{"formula": "3C-SiC", "sg": "F-43m", "case": "vacancy of Si next to interstitial H, 3C polytype, charge 0, spin 3/2, about C3v symmetry, nucleus: C with 1 H at 1.10 Å and 3 Si at 1.87 Å, 3.34 Å from the atom with the most spin", "xc": "r2SCAN on HSE06 geometries", "remark": "a state with opposed spins is lower; not HSE06's ground state; in a test radical the isotropic part was over 25% off the all-electron value", "isotropic ¹³C hyperfine coupling a [MHz]": 6.52, "axial ¹³C hyperfine coupling b (A∥ = a + 2b) [MHz]": 1.97}